DFT results

compound & system & method & remark & change in the ferromagnetic slab's spin moment on coating [μB per molecule] \\
\hline
bare Co(0001) & ordered monolayer of the thiol C12H26S (R-SH → RS* + ½ H2, R = dodecyl), 3.81 molecules per nm², 1 per cell & optB88-vdW on rev-vdW-DF2 geometries & not checked against measurements; uncertain by about 0.2 μB & -0.5 \\